DFT results

formula, system, functional, remark, "adsorption energy of the intact molecule, negative when bound [eV]"
bare Ru(0001) surface, "tetrakis(dimethylamido)hafnium adsorbed on a full inhibitor layer of CF3C2H4SH (bound by CF3C2H4SH → C3H4SF3* + ½ H2; 5.7 per nm²), in-plane cell area 1.57 nm²", rev-vdW-DF2//r2SCAN+rVV10, not checked against measurements, -0.45
bare TiN(100) slab, "bis(cyclopentadienyl)nickel adsorbed on a full inhibitor layer of butanethiol (bound by BuSH → C4H9S* + ½ H2; 5.6 per nm²), in-plane cell area 1.78 nm²", optB88-vdW//r2SCAN+rVV10, not checked against measurements; the reference layer relaxed to a lower form, -0.54
bare W(110) surface, "H2 adsorbed on a full inhibitor layer of butyl(dimethylamino)dimethylsilane (bound by SiMe2(nBu)(NMe2) → SiC8H20N* + ½ H2; 2.0 per nm²), in-plane cell area 1.48 nm²", RPBE//r2SCAN+rVV10, r2SCAN+rVV10 missed its lab check on layers' densities and losses, -0.26
amorphous HfO₂ surface with an OH density of 6.7 nm⁻², "(cyclopentadienyl)indium adsorbed on a full inhibitor layer of (dimethylamino)trimethylsilane (bound by SiMe3(NMe2) + H* → SiC3H9* + C2H7N; 2.5 per nm²), less one molecule per cell,, in-plane cell area 1.19 nm²", optB88-vdW//r2SCAN+rVV10, not checked against measurements; one patch of a glass that a learned potential made, -0.87